Calculated properties

Cu (Fm-3m), La migration by the vacancy mechanism, on Cu's site, paired with a vacancy of Cu by optB86b-vdW on r2SCAN geometries (remark: the same calculation in r2SCAN missed its lab check on differences between solutes) => activation energy for diffusion including vacancy formation, thermal equilibrium vacancies 1.09 eV, E$_a$ for diffusion at constant c$_v$ -0.05 eV
Nb (Im-3m), W on Nb's site by PBEsol (remark: a doubtful electronic state; this method missed its lab check) => Ω$_{rel}$ -2.2 Å³
Ge(100)-(2×1) with two Cl atoms per dimer, one at each end, O atom (in O4Ru; bonded to Ru, and to Ge of the surface; one of 2 alike) of reacted RuO4 (inserted into a surface bond), 0.78 nm⁻² coverage by r2SCAN ΔSCF on r2SCAN+rVV10 geometries (remark: its lab check passed, but had no case like this; other products may be lower; less sure, as electrons probably drifted into a level that the hole pulls down) => E$_B$(O 1s) (adsorbate-free surface E$_{vac}$ = 0, calibrated to one experimental line) 536.01 eV
clean AlN(10-10), reaction Mg(C5H5)2(g) → MgC5H5* + C5H5* (dissociative adsorption; MgC5H5 goes to the Al atom and C5H5 to the N atom) at two top atoms that face each other across a trough (bare Al and bare N), 1.23 nm² cell by HSE06-D3(BJ)//r2SCAN+rVV10 (remark: not checked against measurements) => adsorption energy prior to reaction, negative for binding -3.95 eV, reaction energy at the most stable site found, from separated reactants to product -0.63 eV
gaseous PH2SiHCl2 by ωB97X-D3(BJ) => electric dipole moment 1.81 D
second transition state in the aqueous cleavage of the Ge-H bond of GeH(SiH3)2-H (a cluster model of SiGe) by OH⁻ with N(CH3)4⁺, 3 further explicit waters, etchant at 1 mol/L, its parts already together, direct path with no adduct; at this point: H transfer by ωB97M-V/SMD//B3LYP-D4 => IAO charge on the central Ge atom 0.46 e, IAO atomic charge on the departing H atom -0.49 e
gaseous Hf(EtCp)(NMe2), name: (dimethylamido)(ethylcyclopentadienyl)hafnium by G0W0@ωB97X-D3(BJ)//ωB97X-D3(BJ) (remark: not checked against measurements; spin-contaminated) => ionisation energy of occupied level 7, counted from the highest, degenerate levels grouped 12.7 eV, ionisation energy of occupied level 8, counted from the highest, degenerate levels grouped 13.2 eV, ionisation energy of occupied level 9, counted from the highest, degenerate levels grouped 13.6 eV, ionisation energy of occupied level 10, counted from the highest, degenerate levels grouped 13.6 eV, ionisation energy of occupied level 11, counted from the highest, degenerate levels grouped 14.6 eV, ionisation energy of occupied level 12, counted from the highest, degenerate levels grouped 14.7 eV
P42/nmc-phase ZrO$_2$ whose cation sites are 12.5% Eu and whose O sites are 3.12% vacant, the vacancies compensating the dopant, stress-free, Zr$_{28}$Eu$_4$O$_{62}$ SQS supercell, one configuration by r2SCAN+rVV10 (remark: the cell is held, and may deform if free) => average Born effective charge of Eu 4.08 e, average Born effective charge of Zr 5.39 e, average Born effective charge of O -2.70 e
adsorbed Bi 6-mer on clean rutile-type TiO$_2$(110), without surface reaction by r2SCAN+rVV10 (remark: this method missed its lab check; depends on the slab's thickness; the flat form isn't level) => energy change on going from the flat-lying to the heaped or upright form -1.19 eV
(101) surface of α-cristobalite SiO$_2$ with 4.9 Q³ silanols/nm², band of the bend of CH bonded to two C and Hf (the 6th highest in wavenumber of 6 such; 6 modes per cell) at the reacting site after the step O-H* + HfCp2Cl2 → O-Hf(C5H5)2Cl* + HCl, cell area 1.6 nm² by PBEsol (remark: not checked against measurements; the product may have lower forms; rough, from few k-points) => absolute IR intensity A per cell (E ∥ surface, both directions summed) 400 km/mol
gallium(III) arsenide (GaAs), $\mathrm{W_{i}}$, total magnetization (μB): 1 for q = +1, 0 for q = 0 by HSE06 => charge-state transition level (0/+) referenced to the VBM 0.94 eV, charge-state transition level (0/+) under the CBM 0.41 eV
the reaction MoF6* → MoF5* + F* on Si-terminated tetragonal MoSi2(112) precovered with 19.4 Mo per nm², 1.24 nm² cell by harmonic transition-state theory on r2SCAN+rVV10//rev-vdW-DF2 (remark: the same calculation in rev-vdW-DF2 missed its lab check on clean surfaces' barriers; an adsorbed state may be short-lived; may be too fast, as any rise to the separated fragments isn't counted; further bonds break past the saddle) => log10(k$_1$/s⁻¹), forward step, T = 200 °C 12.3, log10(k$_1$/s⁻¹), forward step, T = 300 °C 12.4, log10(k$_1$/s⁻¹), forward step, T = 400 °C 12.5
amorphous Si$_3$N$_4$ bearing fluorine and NH in a rearranged geometry, one impact of a neutral 25 eV Br atom, normal incidence aimed 1.77 Å from H and 1.30 Å from N, the first 0.7 Å above the top and the second at the top, slab at 0 K, host's highest atom as depth zero with negative values above it by r2SCAN molecular dynamics (remark: one trajectory, not a mean; a learned potential made the glass) => nearest-neighbor distance of the projectile at t = 1.2 fs 3.19 Å, nearest-neighbor distance of the projectile at t = 9.2 fs 2.68 Å, nearest-neighbor distance of the projectile at t = 17.3 fs 2.32 Å, nearest-neighbor distance of the projectile at t = 25.4 fs 1.97 Å, nearest-neighbor distance of the projectile at t = 35.1 fs 1.91 Å, nearest-neighbor distance of the projectile at t = 46 fs 1.78 Å
Zn$_2$SnO$_4$ (P$_{4122}$) with 25% of the Sn sites occupied by Zr (3.1×10²¹ cm⁻³), periodic charge-neutral doping, pristine r2SCAN lattice constants, SOC not included by HSE06 on r2SCAN geometries (remark: not checked against measurements) => free carriers per dopant in the host bands 0.00, theoretical undoped band-gap energy E$_{g0}$ 3.228 eV, theoretical gap between occupied and unoccupied bands of the doped supercell at the sampled k-points 3.527 eV
O-deficient site (V_O) with added S close to the a-SiO$_2$/a-InGaZnO$_4$ interface, d$_{int}$ = 0.3 Å (in a-SiO$_2$, from interface #1) by TASK (remark: one site in one model; a metastable level in HSE06; includes a wider rearrangement of the stack; its depth differs with its charge; the same calculation in HSE06 missed its lab check) => trap energy E$_T$ − E$_V$ for the +2/+1 transition, with respect to the a-InGaZnO$_4$ valence band 1.02 eV
O-vacancy defect close to the Al$_2$O$_3$-on-InP(001) interface (InP termination: In), 1.1 Å into the amorphous Al2O3 from interface 1, the upper cation-terminated (001) face of InP against Al2O3, at a site bonded to 2 Al + 1 In by HSE06 (remark: one site in one model; this method missed its lab check) => A$_{iso}$(115In) of the atom with the highest spin population, q = +1 6247.0 MHz
Al3Sc (Pm-3m), L12 structure, in uniaxial strain normal to (100), lateral lattice held by r2SCAN (remark: past the first instability in r2SCAN) => length of the most stretched Al–Al bond at 15% tensile strain 3.111 Å, length of the most stretched Al–Al bond at 18% tensile strain 3.158 Å, length of the most stretched Al–Al bond at 21% tensile strain 3.204 Å, length of the most stretched Al–Al bond at 24% tensile strain 3.252 Å, length of the most stretched Al–Al bond at 27% tensile strain 3.300 Å, length of the most stretched Al–Al bond at 30% tensile strain 3.348 Å
corundum (aluminium oxide), $\mathrm{Mo_{Al}}$, total magnetization (μB): 2 for q = -1, 1 for q = -2 by DD-r2SCAN => mass-weighted structural difference ΔQ = (Σ m$_i$ ΔR_i²)^½ between charge states -1 and -2 1.50 amu^½ Å, largest atomic displacement between the -1 and -2 charge states 0.13 Å
protonolysis reaction SnCl$_4$(g) + PH$_3$(g) → Sn(PH$_2$)Cl$_3$(g) + HCl(g) by PBE0-D3(BJ)//ωB97X-D3(BJ) (remark: the same calculation in ωB97M-V missed its lab check on activation energies) => ΔH‡(298 K) relative to separated reactants on the singlet surface 92.3 kJ/mol
protonolysis reaction Ta(CH$_3$O)Br$_4$(g) + CH$_3$OH(g) → Ta(CH$_3$O)$_2$Br$_3$(g) + HBr(g) by r2SCAN-D4//ωB97X-D3(BJ) (remark: the same calculation in ωB97M-V missed its lab check on transition metals' reaction enthalpies) => 298 K reaction enthalpy -35.8 kJ/mol
wet chemical oxidation of the Al-As bond in AlAs (cluster model Al(OH)$_2$(H$_2$O)-AsH$_2$) by aqueous Br$_2$, 1 M etchant, +3 explicit H2O, multi-step oxidation by LC-ωPBE-D3(BJ)/SMD//B3LYP-D4 (remark: this method missed its lab check; no saddle was found, so a constrained structure stands in for it; in ωB97M-V/SMD it lies below a neighboring minimum, so is no barrier from that side; includes the metal's uptake of water; the metal may hold too few waters) => relative Gibbs free energy of TS1 vs. separated reactants (As–Br formation with Br–Br cleavage, 25 °C) -2.8 kJ/mol, Gibbs free energy change ΔG on going from the separated reactants to the second TS (As–O bond formation) at 25 °C -215.3 kJ/mol
InGaZnO4 (R3m) with W on 6.25% of the Ga sites (7.7×10²⁰ cm⁻³), crystal with Ga and Zn in separate layers, periodic array of neutral dopants, at the undoped r2SCAN lattice, site symmetry 3m, no spin-orbit coupling by TASK on r2SCAN geometries (remark: the same calculation in HSE06 missed its lab check; another form is close in energy, and other methods may prefer it) => theoretical dopant-induced band-gap change ΔE$_g$ between host-derived band edges 0.010 eV
ordered Hf$_{0.5}$Zr$_{0.5}$O$_2$ (No. 7), $\mathrm{Ga_{Hf}}$–$\mathrm{Si_{Hf}}$ complex, alloy with ordered site occupancies, energetically preferred defect structure taken separately for each charge by HSE06 (remark: not checked against measurements) => change in defect formation energy at -1.5% volumetric strain under hydrostatic deformation, charge state -1, Fermi level at the VBM 55 meV, change in defect formation energy at +1.5% volumetric strain under hydrostatic deformation, charge state -1, Fermi level at the VBM -74 meV, formation energy at -2% (001) biaxial strain relative to the unstrained crystal, charge state -1, Fermi level at the valence band maximum 112 meV, formation energy at +2% (001) biaxial strain relative to the unstrained crystal, charge state -1, Fermi level at the valence band maximum -378 meV, formation energy change ΔE$_{form}$ at the VBM for defect charge -1 (uniaxial stress ∥ [100], -1% strain) 77 meV, formation energy change ΔE$_{form}$ at the VBM for defect charge -1 (uniaxial stress ∥ [100], +1% strain) -104 meV
tetragonal strontium titanium oxide, $\mathrm{La_{Sr}}$–$\mathrm{V_{O}}$ complex, charge +3, on the O site with 2 Ti at 1.96 Å and 4 Sr at 2.67 to 2.85 Å, atom: Ti with 5 O at 1.78 to 1.95 Å, 2.1 Å from the defect by PBEsol ΔSCF on r2SCAN geometries (remark: such values missed their lab check, which had only other elements) => ΔBE(Ti 2p) vs. defect-free bulk -0.21 eV
interstitial hydrogen in amorphous indium tin zinc oxide (In:Sn:Zn = 1:1:1), 150-atom supercell, sample 6, E$_F$ at the CBM, referenced to ½H$_2$ by r2SCAN (remark: a learned potential made the glass; the activation energy is too high, to judge by measurements on In-Ga-Zn oxides) => combined formation (lowest) and long-range migration energy, E$_f$ + E$_b$, in the +1 charge state -0.11 eV
zinc blende boron arsenide, $\mathrm{Ti_{B}}$, defect charge -1, spin moment 2 μ$_B$, off-center Ti in a vacancy-interstitial-like configuration by r2SCAN => titanium–arsenic separation for the 7th closest As in the combined coordination environment of Ti and its unrelaxed site 3.95 Å, radial force constant for the 7th shortest Ti–As contact (counting As atoms neighbouring Ti or its unrelaxed site) 0.5 eV/Å²
Si-C cleavage by OH⁻(aq) in SiF$_3$-CH$_2$Si(OH)$_3$ (cluster model for SiC or SiCO), associative pathway, 3 additional explicit waters, etchant concentration 1 mol/L by r2SCAN-D4/SMD//B3LYP-D4 (remark: this method missed its lab check; the change with temperature is unreliable) => log10 of the per-bond transition state theory rate in s⁻¹ at 80 °C in 1 M etchant -6.1
a-SiO$_2$ between two TiN(001) contacts (1.7 extra O/nm²), Si atom (bonded to 3 O at 1.66 to 1.74 Å and 1 Ti at 2.78 Å; 1.2 Å from the defect's centre; 2.6 Å into the amorphous SiO2 from the electrode's outer plane) at an O vacancy (1.9 Å into the amorphous SiO2 from the electrode's outer plane) in a stack by r2SCAN ΔSCF (remark: atoms' shifts narrowly missed their lab check; one small model of the interface; the shift's zero is unsure by a few tenths of an eV; the frozen core made Si's shifts 12% too large in test molecules) => ΔBE(Si 2p) vs. the defect-free a-SiO$_2$ average at 3–5.5 Å from the metal -2.19 eV
W diffusion along the Σ9 (221)[1-10] symmetric tilt grain boundary in fcc Ir by r2SCAN (remark: this method missed its lab check) => relative energy of substitutional W, referenced to the most stable W state there 0.00 eV, relative stability of the W_Ir–V_Ir pair (energy above the most stable W state there) 1.23 eV, energy difference between the W interstitial or interstitialcy and the most stable state of W there 2.86 eV
calcium fluoride (CaF$_2$) (No. 225), $\mathrm{La_{Ca}}$–$\mathrm{H_{i}}$ complex, global-minimum configuration found for each charge state by HSE06 (remark: not checked against measurements) => ΔE$_f$ (q = 0) at a hydrostatic volume change ΔV/V$_0$ = -1.5% 103 meV, ΔE$_f$ (q = 0) at a hydrostatic volume change ΔV/V$_0$ = +1.5% -98 meV, change in defect formation energy at -2% biaxial strain in the (001) plane, most favorable orientation, charge state 0 178 meV, change in defect formation energy at +2% biaxial strain in the (001) plane, most favorable orientation, charge state 0 -224 meV, formation enthalpy change of the defect in charge state 0 with uniaxial loading along [110] to -1% strain, preferred orientation 25 meV, formation enthalpy change of the defect in charge state 0 with uniaxial loading along [110] to +1% strain, preferred orientation -28 meV
the reaction Cu(Me-amd)* → Cu(CH3NC(CH3)NCH2)* + H* on Al-terminated θ-CuAl2(001) precovered with 16.4 H per nm², 1.46 nm² cell, Me-amd: N,N'-dimethylacetamidinate by rev-vdW-DF2 (remark: this method missed its lab check on clean surfaces' barriers; the surface itself rearranges; the layer rearranges into a higher form than its reference, and a lower one may exist; an adsorbed state may be short-lived; it may split as it lands; the barrier may be too high, as the path starts above the reactants' lowest state; the search may have missed a lower arrangement of the layer; may include a further rebuilding of the surface) => activation energy from the adsorbed reactant 1.41 eV
amorphous multicomponent oxide with In, Ga and Zn cations in a mole ratio of 3:2:1, O atom (neighbours Ga at 1.79 Å (which has 4 O), Zn at 1.99 Å (5 O), In at 2.17 Å (6 O); 3.92 Å from the defect) at an O vacancy (charge 0; the missing O was bonded to 2 In, 1 Ga and 1 Zn; nearest metals In at 1.7 Å, Ga at 1.8 Å, Zn at 2.2 Å, In at 2.4 Å and In at 3.4 Å), broadening width 1 eV, energies corrected to reproduce the experimental peak in ZnO by r2SCAN with half a core hole (remark: such values missed their lab check; a learned potential made the glass) => O K-edge onset energy (σ = 0.25 Mb) 531.54 eV, intensity-weighted mean energy of the O K-edge absorption (528–548 eV) 538.69 eV, oxygen K-edge absorption peak energy (1st of 3 peaks) 534.7 eV, O K-edge photoabsorption peak location (no. 2 of 3) 536.8 eV, energy position of peak 3 of 3 in the O K-edge absorption spectrum 538.8 eV